Calculations on Au2La3N (Cmcm) with r²SCAN+rVV10, for the best-conducting or the mean polarisation (remark: above a zero of ε1 at 2.23 eV that is too damped to count) yield a lowest plasmon resonance energy (max-conductivity or avg. polarization) of 11.76 eV.